{"compound": "Si(111):H with one H per top Si", "system": "etch step H2O2(g) → H2O (near the surface, with no covalent bond to it) + O (on its neighbour Si and the site's own Si), with the surface's Si-Si (the named bond) parted (the first reaction of H2O2 near the Si-Si back bond of (*Si)2Si(OH)2; once the site has reacted with 1 H2O), periodic surface cell, 1.15 nm² in area", "method": "transition-state theory on HSE06-D3(BJ)//r²SCAN+rVV10 with a CCSD(T) cluster correction", "remark": "r2SCAN+rVV10 missed its lab check on barriers; another bond may react more easily", "log10 of the rate of crossing the barrier in s⁻¹ (from the gas at 1 Torr, per free site, 25 °C)": -7.8, "log10 of the rate of crossing the barrier in s⁻¹ (from the gas at 1 Torr, per free site, 250 °C)": -4.0, "log10 of the rate of crossing the barrier in s⁻¹ (from the gas at 1 Torr, per free site, 600 °C)": -1.8, "log10 of the rate constant of crossing the barrier in s⁻¹ (from the adsorbed state, 25 °C)": -4.2, "log10 of the rate constant of crossing the barrier in s⁻¹ (from the adsorbed state, 250 °C)": 2.6, "log10 of the rate constant of crossing the barrier in s⁻¹ (from the adsorbed state, 600 °C)": 6.3}